* Cr2O3 (R-3c): r2SCAN+D4 (remark: the highest of several in any direction; with HSE06's ε∞) LO phonon at Γ 755 cm⁻¹
* CaWO4 (I41/a, no. 88): B3LYP (remark: the highest of several in any direction) LO phonon at Γ 901 cm⁻¹
* ilmenite-type MnTiO3: LDA (remark: the highest of several in any direction) LO phonon at Γ 642 cm⁻¹
* rutile ZnF2 (P42/mnm): r2SCAN (remark: the highest of several in any direction) LO phonon at Γ 513 cm⁻¹
* ZrS3 (P21/m): HSE06+D3 (remark: the highest of several in any direction) LO phonon at Γ 557 cm⁻¹
* 1T-ZrS2: r2SCANh (remark: the highest of several in any direction) LO phonon at Γ 355 cm⁻¹
* monoclinic LaVO4: PBE+D3 (remark: the highest of several in any direction) LO phonon at Γ 917 cm⁻¹
* xenotime TbPO4: PBE0 (remark: the highest of several in any direction) LO phonon at Γ 1200 cm⁻¹
* TiS3 (P21/m, no. 11): RPBE (remark: the highest of several in any direction) LO phonon at Γ 552 cm⁻¹
* YbTe (Fm-3m, no. 225): RPBE (remark: the same as its TO mode, since it is a metal in this method) LO phonon at Γ 99.8 cm⁻¹; vs experiment: zone-centre LO phonon 145 cm⁻¹ (IR)
* sulvanite (Cu3VS4): RPBE (remark: the highest of several) LO phonon at Γ 436 cm⁻¹
* antimonselite (Sb2Se3): revPBE (remark: it relaxed far from the starting structure; the highest of several in any direction) LO phonon at Γ 228 cm⁻¹
* 1T-PtS2: r2SCAN (remark: the highest of several in any direction) LO phonon at Γ 328 cm⁻¹
* tetragonal Na3SbS4 (P-421c, no. 114): r2SCANh (remark: the highest of several in any direction) LO phonon at Γ 411 cm⁻¹
* 1T-ZrSe2 (P-3m1, no. 164): r2SCANh (remark: the highest of several in any direction) LO phonon at Γ 266 cm⁻¹
* BaMnO3 (P63mc, no. 186): PBE+D3 (remark: the highest of several in any direction) LO phonon at Γ 663 cm⁻¹
* rutile MnF2 (P42/mnm, no. 136): HSEsol (remark: the highest of several in any direction) LO phonon at Γ 501 cm⁻¹
* rhombohedral CrBr3: revPBE (remark: it relaxed far from the starting structure; the highest of several in any direction) LO phonon at Γ 286 cm⁻¹
* K3SbS4 (Cmc21, no. 36): r2SCAN+D4 (remark: the highest of several in any direction) LO phonon at Γ 389 cm⁻¹
* anatase TiO2: r2SCAN+D4 (remark: the highest of several in any direction) LO phonon at Γ 868 cm⁻¹
* YbPO4 (I41/amd): r2SCAN+D4 (remark: the highest of several in any direction; with HSE06's ε∞) LO phonon at Γ 1218 cm⁻¹
* CuAs2O4 (P42/mbc, no. 135): RPBE (remark: it relaxed far from the starting structure; the highest of several in any direction) LO phonon at Γ 720 cm⁻¹
* hausmannite (Mn3O4): PBEsol+U, on the crystal relaxed again in that, with a U of 3.9 eV on Mn (remark: the highest of several in any direction) LO phonon at Γ 672 cm⁻¹
* perovskite KCoF3: revPBE+D3 (remark: the highest of several) LO phonon at Γ 464 cm⁻¹
* double perovskite Cs2NaFeCl6: PBE+D3 (remark: the highest of several) LO phonon at Γ 279 cm⁻¹
* pyrochlore La2Hf2O7 (Fd-3m): HSE06+D3 (remark: the highest of several) LO phonon at Γ 672 cm⁻¹
* CdCl2 (R-3m): PBE (remark: the highest of several in any direction) LO phonon at Γ 221 cm⁻¹
* NiWO4 (P2/c): PBE (remark: the highest of several in any direction) LO phonon at Γ 817 cm⁻¹
* scheelite-type CaMoO4 (I41/a, no. 88): HSE06 (remark: the highest of several in any direction) LO phonon at Γ 943 cm⁻¹
* orthorhombic Cs2SO4: r2SCAN+rVV10 (remark: the highest of several in any direction) LO phonon at Γ 1153 cm⁻¹
* perovskite KMgF3 (Pm-3m, no. 221): HSE06 (remark: the highest of several) LO phonon at Γ 545 cm⁻¹
* 2H-SnS2: B3LYP (remark: it relaxed far from the starting structure; the highest of several in any direction) LO phonon at Γ 345 cm⁻¹